DFT results

Crystal	Space group	Case	Functional	Result
orthorhombic Sc5Sb4Bi	No. 71	-	r2SCAN meta-GGA	lattice parameter a 4.175 angstrom; length of lattice vector b 5.908 angstrom; unit cell dimension c 20.90 angstrom
trigonal ordered AlP0.5As0.5	No. 156	Al-site Sn (site 5 of 8), substitution level 1/32	r2SCAN meta-GGA	lattice parameter a 3.951 angstrom; unit cell dimension c 25.91 angstrom; doped-site bond distance d_avg, averaged over the 4 nearest neighbours 2.598 angstrom; atomic volume change ΔΩ/Ω0 0.891 %
monoclinic AgClBr2	No. 12	-	r2SCAN meta-GGA	lattice parameter a 7.349 angstrom; length of lattice vector b 4.089 angstrom; unit cell dimension c 7.435 angstrom; ρ_calc 4.512 g/cc; average nearest-neighbor distance ⟨dNN⟩ 2.557 angstrom; average distance d_avg from Cl to the 2 nearest atoms 2.465 angstrom
orthorhombic CaAuAl2	No. 63	Al-site Pb, substitution level 1/16	r2SCAN meta-GGA	lattice parameter a 4.368 angstrom; length of lattice vector b 10.51 angstrom; unit cell dimension c 7.105 angstrom; doped-site bond distance d_avg, averaged over the 12 nearest neighbours 3.170 angstrom; atomic volume change ΔΩ/Ω0 1.465 %
trigonal ordered MgSe0.5Te0.5	No. 156	-	r2SCAN meta-GGA	lattice parameter a 4.391 angstrom; unit cell dimension c 7.136 angstrom; ρ_calc 3.556 g/cc; average nearest-neighbor distance ⟨dNN⟩ 2.631 angstrom; average distance d_avg from Se to the 4 nearest atoms 2.618 angstrom
tetragonal Sc4SiTe3	No. 139	-	r2SCAN meta-GGA	lattice parameter a 5.768 angstrom; unit cell dimension c 11.73 angstrom
monoclinic ordered In0.2Ga0.8N	No. 8	-	r2SCAN meta-GGA	lattice parameter a 10.78 angstrom; length of lattice vector b 3.241 angstrom; unit cell dimension c 7.972 angstrom
monoclinic ordered In0.625Al0.375P0.25As0.75	No. 8	-	r2SCAN meta-GGA	lattice parameter a 27.33 angstrom; length of lattice vector b 4.161 angstrom; unit cell dimension c 7.212 angstrom
monoclinic TiNb2WC2	No. 6	-	r2SCAN meta-GGA	lattice parameter a 4.869 angstrom; length of lattice vector b 3.071 angstrom; unit cell dimension c 10.68 angstrom
CoNi	P-6m2	-	DFT (PBEsol)	lattice parameter a 2.451 angstrom; unit cell dimension c 3.991 angstrom; ρ_calc 9.407 g/cc; average nearest-neighbor distance ⟨dNN⟩ 2.446 angstrom; closest atom–atom distance 2.446 angstrom
monoclinic Sc4BiTe2Se	No. 10	-	r2SCAN meta-GGA	lattice parameter a 7.136 angstrom; length of lattice vector b 4.100 angstrom; unit cell dimension c 7.141 angstrom
trigonal ordered Ta0.5Nb0.5MoC	No. 156	-	r2SCAN meta-GGA	lattice parameter a 3.099 angstrom; unit cell dimension c 9.514 angstrom